Simulation summary

formula & case & theory & remark & free energy of reaction (each gas at 1 bar, 25 °C) [eV] & free energy of reaction (each gas at 1 bar, 400 °C) [eV] & free energy of reaction (each gas at 1 bar, 900 °C) [eV] \\
\hline
low-k organosilicate glass (SiCOH) with a 2:3 CH3:Si ratio (Si$_{27}$C$_{18}$O$_{45}$H$_{54}$ supercell) & reaction Si-O + HF → Si-F + H-O of one molecule with one Si-O bond, at one 1.63 Å bond picked as typical, with the attacked Si bonded to 3 O and 1 C, and the leaving O to 2 Si at an angle of 145° to the bond & r²SCAN+rVV10 & this method missed its lab check on reaction energies; the glass is a bond-switching model & 0.14 & 0.69 & 1.38 \\